Calculated properties

B8AsP3Sb4 (space group I-4m2, no. 119) by PBEsol => CBM effective mass 0.31 mₑ
Li4TaBiNb2O12 (space group C2) by PBE => CBM effective mass 0.65 mₑ